Computed values

According to r2SCAN+rVV10, substitutional Pd on the Ir site (site 2 of 2) in intermetallic VCrIr6 in P-6m2 (substitution level 1/18) has a density of states within about 0.4 eV of the Fermi energy of 0.652 states/eV per atom.
According to DFT (r2SCAN), LuInTeSe in Cm has an electron effective mass of 0.43 m₀.